DFT results

The vacancy–boron complex (V_N–B_N) in h-BN in P6_3/mmc, no. 194 (at the measured lattice, charge 0, spin 1/2, about Cs symmetry) was studied in r2SCAN on HSE06 geometries, where its combined contribution of all boron atoms to the net spin magnetisation equals 0.82 electrons and its combined contribution of all nitrogen atoms to the net spin magnetisation equals 0.18 electrons.